{"formula": "CdHg2ZnTeS3", "sg": "Amm2", "xc": "DFT-HSE06", "formation energy [eV/atom]": -0.48}
{"formula": "Li3F2Cl", "sg": "P-3m1, #164", "xc": "PET-MAD-S 1.6 (machine-learned potential)", "formation energy [eV/atom]": -2.69}
{"formula": "LaZr3", "sg": "Cmmm, #65", "xc": "DFT-r2SCAN", "formation energy [eV/atom]": 0.20}
{"formula": "YPd6Zn", "sg": "P4/mmm", "xc": "DFT-PBEsol", "formation energy [eV/atom]": -0.57}
{"formula": "AlPbO3", "sg": "P-31m, #162", "xc": "DFT (LDA)", "formation energy [eV/atom]": -2.15}
{"formula": "NbRuMo4", "sg": "Cmmm", "xc": "DFT-HSE06", "formation energy [eV/atom]": 0.03}
{"formula": "BeZnSi2Sb3P", "sg": "P1", "xc": "DFT-HSE06", "formation energy [eV/atom]": -0.07}
{"formula": "KCdSb", "sg": "P6_3/mmc, #194", "xc": "DFT-PBEsol", "formation energy [eV/atom]": -0.36}
{"formula": "Ti2Pt2Au2InAl", "sg": "P-4m2", "xc": "DFT-PBEsol", "formation energy [eV/atom]": -0.62}
{"formula": "Nd2Ni2GeSi", "sg": "P-6m2, #187", "xc": "PET-OMat-S (machine-learned potential)", "formation energy [eV/atom]": -0.71}
{"formula": "BiP3S6", "sg": "P2_1/m, #11", "xc": "rVV10", "formation energy [eV/atom]": -0.19}
{"formula": "Hf2TaIn", "sg": "P4/mmm, #123", "xc": "RPA@r²SCAN", "formation energy [eV/atom]": -0.10}
{"formula": "MnRhPtZn", "sg": "F-43m, #216", "xc": "rSCAN", "remark": "doubtful: it includes the strain energy of another functional's geometry", "formation energy [eV/atom]": -0.59}
{"formula": "YTi2Rh3", "sg": "P4/mmm", "xc": "PET-OMat-S (machine-learned potential)", "formation energy [eV/atom]": -0.77}
{"formula": "RbLiCdTe2", "sg": "I-4m2", "xc": "DFT (LDA)", "formation energy [eV/atom]": -0.87}
{"formula": "MgAgPdZn", "sg": "F-43m, #216", "xc": "DFT-PBEsol", "formation energy [eV/atom]": -0.40}
{"formula": "Ba2IrH5", "sg": "I4mm, #107", "xc": "DFT (LDA)", "formation energy [eV/atom]": -0.80}
{"formula": "Rb2BiSbO4", "sg": "C2, #5", "xc": "PBEsol+D3(BJ)", "remark": "doubtful: it includes the strain energy of another functional's geometry", "formation energy [eV/atom]": -1.55}
{"formula": "Cd2Hg4SOTe4", "sg": "C2", "xc": "SevenNet-0+D3(BJ) (machine-learned potential)", "remark": "doubtful: it relaxed to a cell whose proportions differ from the given one's by over 8%", "formation energy [eV/atom]": -0.25}
{"formula": "YLu3Zn2In2", "sg": "I4mm", "xc": "DFT-r2SCAN", "formation energy [eV/atom]": -0.47}
{"formula": "Zr2AlSi2", "sg": "C2/c, #15", "xc": "DFT-r2SCAN", "formation energy [eV/atom]": -0.78}
{"formula": "Ag2ZnSiTe4", "sg": "I-4, #82", "xc": "AM05", "remark": "doubtful: it includes the strain energy of another functional's geometry", "formation energy [eV/atom]": -0.15}
{"formula": "In2Ga4As3Sb3", "sg": "P3m1, #156", "xc": "PET-OMat-S (machine-learned potential)", "formation energy [eV/atom]": -0.20}
{"formula": "RuCu4Al5", "sg": "P4/mmm", "xc": "r²SCAN+rVV10", "formation energy [eV/atom]": -0.34}
{"formula": "CsCl-type CoSi", "sg": "Pm-3m", "xc": "DFT-PBEsol", "formation energy [eV/atom]": -0.53, "measured": "CoSi (FeSi type, P213): formation enthalpy -24 kcal/mol"}
{"formula": "Ti2InSi", "sg": "P4/mmm", "xc": "PET-OMat-S (machine-learned potential)", "formation energy [eV/atom]": -0.36}
{"formula": "InAlBSb3", "sg": "P3m1, #156", "xc": "DFT-PBEsol", "formation energy [eV/atom]": 0.28}
{"formula": "CdSiF6", "sg": "R-3, #148", "xc": "AM05", "formation energy [eV/atom]": -2.89}
{"formula": "Sc3N2", "sg": "P-3m1, #164", "xc": "DFT-HSE06", "formation energy [eV/atom]": -1.69}
{"formula": "ordered InAs0.8P0.2", "sg": "Imm2, #44", "xc": "r²SCAN+D3(BJ)", "formation energy [eV/atom]": -0.37}
{"formula": "CdZn5S3Te3", "sg": "P3m1", "xc": "DFT (LDA)", "remark": "doubtful: it includes the strain energy of another functional's geometry", "formation energy [eV/atom]": -0.51}
{"formula": "HfPtPdZn", "sg": "I-4m2", "xc": "RPA@r²SCAN", "formation energy [eV/atom]": -0.85}